According to r²SCAN on HSE06 geometries, Oᵢ–Y_{La} in A-type La₂O₃ (charge -1, spin 1/2, about Cs symmetry, nucleus: La with 7 O at 2.35 to 2.73 Å, 3.93 Å from the atom with the most spin) (remark: this charge is never the stable one; the isotropic part lacks core polarization) has a ¹³⁹La Fermi contact hyperfine coupling of 29.6 MHz and an axial component T of the ¹³⁹La A-tensor (A∥ = a_iso + 2T) of 11.4 MHz.